orthorhombic Na₂CdBr₄ in No. 65, uniaxially strained by -2.25% along [001], zero transverse strain | r²SCAN | electron effective mass m* 0.39 m_e
nitronium nitrate (N2O5) in P63/mmc, at 1 GPa | G0W0+BSE | first bright exciton energy E_X 4.668 eV | n at 589 nm including e–h interaction 1.596
orthorhombic Ag₅Al₄ in No. 71 | EAM (force field) | cell volume per atom 16.7 Å³/atom
monoclinic InGa₃N₃Sb in No. 8, +2.4% biaxial strain parallel to (001), zero out-of-plane strain | SevenNet-l3i5 (machine-learned potential) | E_strained − E_unstrained 5.683 meV/atom | mean in-plane normal stress in the tension-positive convention 1.875 GPa
monoclinic ordered Hf₀.₅Ti₀.₅SeTe in No. 12 | PET-MAD-S 1.6 (machine-learned potential) (remark: doubtful: it includes the strain energy of another functional's geometry) | heat of formation -1.16 eV/atom
orthorhombic In₄BP₃As₂ in No. 44 | r²SCAN | strong-absorption edge at α = 10 × 10⁴ cm⁻¹ 2.020 eV | optical reflectance for 589 nm light 36.56 % | n(589 nm) 3.984 | imaginary part of the refractive index at 589 nm 0.529 | n(193 nm) 1.346 | imaginary part of the refractive index at 193 nm 2.513
rhombohedral Hf₃Fe₄In in No. 166 | MACE-MPA-0 (machine-learned potential) | heat of formation -0.19 eV/atom
MgZnLa2Al2 in Immm | SOGGA | cell volume per atom 23.8 Å³/atom
Pd3Al in I4/mmm | r²SCAN | theoretical band gap E_g 0.00 eV
rhombohedral Sr₂PtNi₃ in No. 166 | r²SCAN+rVV10 | cell volume per atom 17.2 Å³/atom
C12H24N2S2 in P-1, at 3 GPa | rVV10 (remark: doubtful) | hole conductivity effective mass (directional harmonic mean) 5.325 m_e
tetragonal CaTiO3 in I4/mcm | GGA-PBEsol (remark: doubtful) | electron effective mass m* 0.75 m_e